First-principles data

Task: estimate the DFT (PBEsol) result for TiTaCo2Ge2 in P4mm.
Answer: lowest ω_opt(Γ) (< 0 if imaginary) 115.8 cm⁻¹

Q: What does HSE06 hybrid DFT give for tetragonal Zn4MgSSe4 in I-4m2 (uniaxial [001] strain of -2%)?
A: The lowest ω_opt(Γ) (< 0 if imaginary) is 50.69 cm⁻¹.

Q: What does MACE-MPA-0 (machine-learned potential) give for tetragonal NbGaPb2O6 in P4/mmm?
A: The lowest ω_opt(Γ) (< 0 if imaginary) is -131.0 cm⁻¹.

Task: estimate the r2SCAN meta-GGA result for rhombohedral RbSbF6 in R-3.
Answer: lowest ω_opt(Γ) (< 0 if imaginary) 29.74 cm⁻¹

Task: estimate the rVV10 result for rhombohedral GaTe in R-3m (uniaxial [11-20] strain of -0.75%).
Answer: lowest ω_opt(Γ) (< 0 if imaginary) 44.34 cm⁻¹

Task: estimate the PET-OMAD-S (machine-learned potential) result for orthorhombic ScGe in Cmcm.
Answer: lowest ω_opt(Γ) (< 0 if imaginary) 107.5 cm⁻¹

Q: What does r2SCAN meta-GGA give for orthorhombic Cu4PdLa in Cmmm?
A: The lowest ω_opt(Γ) (< 0 if imaginary) is 56.08 cm⁻¹.

Task: estimate the SevenNet-0 (machine-learned potential) result for tetragonal Tl3H2F in I4/mmm.
Answer: lowest ω_opt(Γ) (< 0 if imaginary) -471.5 cm⁻¹

Q: What does PET-OMat-S (machine-learned potential) give for Co2AlSi2 in P-3m1 (+1.5% biaxial strain in the (10-10) plane, other dimensions held)?
A: The lowest ω_opt(Γ) (< 0 if imaginary) is 186.4 cm⁻¹.

Q: What does PET-OMat-S (machine-learned potential) give for trigonal AlInNSb in P3m1?
A: The lowest ω_opt(Γ) (< 0 if imaginary) is 58.66 cm⁻¹.

Task: estimate the r2SCAN meta-GGA result for orthorhombic AlScMgS4 in Imma.
Answer: lowest ω_opt(Γ) (< 0 if imaginary) 108.2 cm⁻¹, mean phonon thermal conductivity κph at a temperature of 300 K 11.85 W/m-K and lattice thermal conductivity (κxx + κyy + κzz)/3 at room temperature with one isotope per element 11.93 W/m-K

Q: What does DFT (PBEsol) give for orthorhombic InBiSb2Te6 in Imm2?
A: The lowest ω_opt(Γ) (< 0 if imaginary) is 24.00 cm⁻¹.

Task: estimate the r2SCAN meta-GGA result for orthorhombic Al3PAsSb in C222.
Answer: lowest ω_opt(Γ) (< 0 if imaginary) 81.29 cm⁻¹, mean phonon thermal conductivity κph at a temperature of 300 K 30.87 W/m-K and lattice thermal conductivity (κxx + κyy + κzz)/3 at room temperature with one isotope per element 31.39 W/m-K

Task: estimate the r2SCAN meta-GGA result for cubic InAuMg in F-43m.
Answer: lowest ω_opt(Γ) (< 0 if imaginary) 127.4 cm⁻¹, electron-phonon coupling constant λ 0.339 and electron mean free path (EMFP) at room temperature 17.29 nm

Task: estimate the r2SCAN meta-GGA result for Rb3InH6 in Fm-3m.
Answer: lowest ω_opt(Γ) (< 0 if imaginary) -252.4 cm⁻¹, mean electronic dielectric constant ε∞ 3.119, mean long-wavelength refractive index 1.766 and birefringence Δn (ne − no) 0.000

Q: What does r2SCAN meta-GGA give for trigonal CuLaS2 in P3m1 (+1.5% shear deformation between [0001] and [1-100])?
A: The lowest ω_opt(Γ) (< 0 if imaginary) is 50.41 cm⁻¹.